Calculated properties

Li on Ga's site next to interstitial Be in wurtzite GaN (P63mc) (net spin 1 μB at charge +1 and 0 μB at charge 0) was studied in HISS (remark: it has rearranged away from the named sites; the same atoms are lower as another defect), where its total mass-weighted distortion ΔQ (+1/0) equals 2.06 amu^½ Å and its max. atomic displacement, +1/0 equals 0.16 angstrom.